When monoclinic PdBrCl (P21/c) is calculated with r²SCAN, the r²SCAN bandgap excluding SOC is 1.16 eV. We ran r²SCAN on tetragonal NiCaAs2 (P4/nmm) and found that its shortest Ni–As distance is 2.33 Å, its dNN(As–As) is 2.79 Å and its shortest Ca–As distance is 3.06 Å. When triclinic Cu5AgBr12 (P-1) is calculated with r²SCAN+U+rVV10, the energy above the hull (EAH) is 4 meV per atom and the mass per unit volume is 5.01 g/cc. We ran r²SCAN on tetragonal Pt9Mn2Hf (P4/mmm) and found that its number of electrons in occupied 5d states per Hf atom is 2.9, its barycentre of the filled part of the Hf 5d band referenced to the Fermi energy is -3.91 eV, its number of electrons in occupied 3d states per Mn atom is 5.5, its barycentre of the filled part of the Mn 3d band referenced to the Fermi energy is -2.89 eV, its number of electrons in occupied 5d states per Pt atom is 9.0 and its barycentre of the filled part of the Pt 5d band referenced to the Fermi energy is -3.51 eV.